Simulation summary

1. InGaZnO4 in a low-density amorphous state at 4.75 g/cm³, Ga atom (neighbours O at 1.88, 1.92, 2.00 and 2.01 Å; H at 1.68 Å; nearest metal Zn at 2.77 Å; 1.68 Å from the defect) at interstitial H (charge -1; as H on metal; nearest metals Ga at 1.7 Å, Zn at 1.8 Å, Ga at 3.1 Å, In at 3.4 Å and In at 3.5 Å): r²SCAN (remark: not checked against measurements; a learned potential made the glass; usually not the lowest form at this charge; without the cell's charged background, about 0.2 eV higher per unit of positive charge; with the core hole its sign may differ) initial-state Ga 1s binding-energy shift (relative to its element's mean in the defect-free film) -0.11 eV, initial-state Ga 1s binding-energy shift (relative to the same atom without the defect) -0.45 eV